DFT results

* In<sub>6</sub>AlP<sub>7</sub> (I-4m2): MACE-MPA-0 (machine-learned potential) elastic constant C44 42.19 GPa, Poisson's ratio (Hill average) 0.314, Vickers hardness (empirical estimate) 4.604 GPa, longitudinal speed of sound in a polycrystal 5.118 km/s, transverse speed of sound in a polycrystal 2.664 km/s, elastic Debye temperature 300.6 K
* In<sub>3</sub>P<sub>2</sub>Sb (P3m1): PET-OMAD-S+D3(BJ) (machine-learned potential) elastic constant C44 23.22 GPa, Poisson's ratio (Hill average) 0.317, Vickers hardness (empirical estimate) 3.748 GPa, longitudinal speed of sound in a polycrystal 4.161 km/s, transverse speed of sound in a polycrystal 2.154 km/s, elastic Debye temperature 238.3 K
* Pb<sub>4</sub>SnTe<sub>5</sub> (I4/mmm): GFN1-xTB (tight binding) elastic constant C44 15.05 GPa, Poisson's ratio (Hill average) 0.279, longitudinal speed of sound in a polycrystal 4.265 km/s, transverse speed of sound in a polycrystal 2.360 km/s, elastic Debye temperature 254.3 K
* ordered Sc<sub>0.8</sub>In<sub>0.2</sub>N (R-3m): PET-MAD-S 1.6 (machine-learned potential) elastic constant C44 126.9 GPa
* ordered Si<sub>0.5</sub>Ge<sub>0.5</sub> (P-3m1): GFN1-xTB (tight binding) elastic constant C44 29.63 GPa
* Hg<sub>2</sub>ZnS<sub>2</sub>Se (I-4m2): Stillinger-Weber (force field) elastic constant C44 17.58 GPa
* IrCo2 (P-3m1): MACE-MPA-0 (machine-learned potential) (remark: not the ground state) elastic constant C44 114.2 GPa, Poisson's ratio (Hill average) 0.274, longitudinal speed of sound in a polycrystal 5.653 km/s, transverse speed of sound in a polycrystal 3.152 km/s, elastic Debye temperature 450.9 K
* PdAu (Pm-3m), on the lattice of PdCu: PBEsol elastic constant C44 238.6 GPa, Poisson's ratio (Hill average) 0.414
* Rh (Fm-3m): LDA elastic constant C44 223.2 GPa, Poisson's ratio (Hill average) 0.259, longitudinal speed of sound in a polycrystal 6.625 km/s, transverse speed of sound in a polycrystal 3.780 km/s, elastic Debye temperature 528.3 K [measured: C44 184 GPa (fcc, 300 K), Poisson's ratio 0.26 (fcc), longitudinal speed of sound 6190 m/s (fcc, 293 K), transverse speed of sound 3470 m/s, or 3.47 km/s, Debye temperature 500 K (fcc, calorimetric, low-temperature limit)]
* Ag<sub>3</sub>Co<sub>3</sub>Sn<sub>2</sub> (R-3m): PET-OMat-S (machine-learned potential) elastic constant C44 16.61 GPa
* Y<sub>2</sub>Sc<sub>2</sub>AlN<sub>5</sub> (R3m): PET-OMAD-S (machine-learned potential) elastic constant C44 124.3 GPa, Poisson's ratio (Hill average) 0.231, longitudinal speed of sound in a polycrystal 8.298 km/s, transverse speed of sound in a polycrystal 4.909 km/s, elastic Debye temperature 711.0 K
* CoAgCu (P3m1): MACE-MPA-0 (machine-learned potential) elastic constant C44 34.81 GPa
* ordered Zn<sub>3</sub>P<sub>1.5</sub>As<sub>0.5</sub> (R-3m): PET-MAD-S 1.6 (machine-learned potential) elastic constant C44 34.81 GPa, Poisson's ratio (Hill average) 0.282, longitudinal speed of sound in a polycrystal 5.035 km/s, transverse speed of sound in a polycrystal 2.773 km/s, elastic Debye temperature 348.1 K
* InS (P63/mmc), on the lattice of InSe: PET-OMAD-S+D3(BJ) (machine-learned potential) elastic constant C44 8.05 GPa, Poisson's ratio (Hill average) 0.155
* HgAsSe2 (R-3m): PBEsol elastic constant C44 -4.80 GPa
* rock-salt LaSb (Fm-3m): PBE+D4 elastic constant C44 18.59 GPa
* Pb<sub>4</sub>SSe<sub>2</sub>Te (P3m1): PET-OMAD-S (machine-learned potential) elastic constant C44 9.43 GPa, Poisson's ratio (Hill average) 0.371, longitudinal speed of sound in a polycrystal 2.704 km/s, transverse speed of sound in a polycrystal 1.223 km/s, elastic Debye temperature 124.3 K
* Co<sub>5</sub>Ni<sub>2</sub>SiGe<sub>3</sub> (P-6m2): PET-OMat-S (machine-learned potential) elastic constant C44 54.44 GPa, Poisson's ratio (Hill average) 0.348, longitudinal speed of sound in a polycrystal 5.477 km/s, transverse speed of sound in a polycrystal 2.646 km/s, elastic Debye temperature 386.1 K
* rutile GeO<sub>2</sub> (P4<sub>2</sub>/mnm): MACE-MPA-0 (machine-learned potential) elastic constant C44 138.6 GPa, Poisson's ratio (Hill average) 0.238, longitudinal speed of sound in a polycrystal 7.955 km/s, transverse speed of sound in a polycrystal 4.666 km/s, elastic Debye temperature 721.4 K [measured: C44 161.5 GPa (rutile structure, 298 K), Poisson's ratio 0.26 (tetragonal), longitudinal speed of sound 8.56 km/s (rutile, 293 K, Hill average of single-crystal elastic constants, ultrasonic pulse), transverse speed of sound 4.9 km/s (rutile, 298 K), Debye temperature 773.3 K (rutile, 293 K, from elastic constants, Hill average of single-crystal elastic constants, ultrasonic pulse)]
* CsYHf<sub>2</sub>O<sub>6</sub> (P4/mmm): MACE-MPA-0 (machine-learned potential) elastic constant C44 62.20 GPa, Poisson's ratio (Hill average) 0.290, longitudinal speed of sound in a polycrystal 5.882 km/s, transverse speed of sound in a polycrystal 3.201 km/s, elastic Debye temperature 439.3 K
* TiN, on the lattice of InN: PBEsol elastic constant C44 118.7 GPa
* Ir<sub>2</sub>NiCu (I4/mmm): MACE-MPA-0 (machine-learned potential) elastic constant C44 141.8 GPa, Poisson's ratio (Hill average) 0.331, longitudinal speed of sound in a polycrystal 4.864 km/s, transverse speed of sound in a polycrystal 2.444 km/s, elastic Debye temperature 347.0 K
* bcc Cr: PBE elastic constant C44 102.3 GPa, Poisson's ratio (Hill average) 0.290, longitudinal speed of sound in a polycrystal 7.575 km/s, transverse speed of sound in a polycrystal 4.116 km/s, elastic Debye temperature 604.7 K [measured: C44 101 GPa (cubic, single crystal, 298 K, adiabatic), Poisson's ratio 0.21 (293 K), longitudinal speed of sound 6622 m/s (bcc, polycrystal), transverse speed of sound 4005 m/s (293 K), Debye temperature 600 K (bulk value, not surface)]
* NbMo<sub>2</sub>CN<sub>2</sub> (P3m1): SevenNet-0 (machine-learned potential) elastic constant C44 91.22 GPa, Poisson's ratio (Hill average) 0.344, longitudinal speed of sound in a polycrystal 7.305 km/s, transverse speed of sound in a polycrystal 3.559 km/s, elastic Debye temperature 540.0 K